Q: What does rev-vdW-DF2 give for IrF₆(ads) → IrF₅(ads) + F(ads) on Ir(111) at a NH precoverage of 3.9 nm⁻² (cell cross-section 1.03 nm^2) (remark: the layer has a lower arrangement that the search missed; the barrier may be far too high, as the path may not begin at the reactant's lowest pose; the search may have missed a lower arrangement of the layer)?
A: The TS Ir···F distance (bond cleavage) is 2.63 angstrom, the absolute value of the transition-state imaginary frequency, frozen slab is 104 cm^-1, the net QTAIM charge on the adsorbate in the transition state is -1.59 e and the zero-point energy correction to the forward activation energy is -0.01 eV.